- diffusion of the Si self-interstitial along the (101) twin boundary in MnP-type NiSi: r²SCAN (remark: not checked against measurements; the defect's lowest form includes an antisite, and might come apart) defect segregation energy, E_seg, from the NiSi bulk to the boundary (negative for attraction) -2.97 eV
- diffusion of the Si vacancy along the coincidence interface of Pnma NiSi(010) with two sheets of graphene, matched at 4:21 surface cells, rotated by 12.6°, graphene strained by 2.4% and 1%: RPBE+D4 (remark: the same calculation in r2SCAN missed its lab check; an idealized interface; its dispersion energy is unsure) defect segregation energy, E_seg, from the NiSi bulk to the boundary (negative for attraction) -1.42 eV
- diffusion of the Si vacancy along the coincidence interface of Pnma NiSi(010) with Ta-terminated WC-type TaN(0001), matched at 5:19 surface cells, rotated by 7.4°, TaN strained by 3.5% and -3%: GGA-PBEsol (remark: the same calculation in r2SCAN missed its lab check; an idealized interface) defect segregation energy, E_seg, from the NiSi bulk to the boundary (negative for attraction) -0.97 eV